According to MS-B86bl, B2 FeSi (remark: doubtful) has an average Fermi velocity of 2.044 10⁵ m/s.
According to DFT-r2SCAN, BaGeAs₂O₈ (C2/m, No. 12) has an E_form of -1.89 eV atom⁻¹.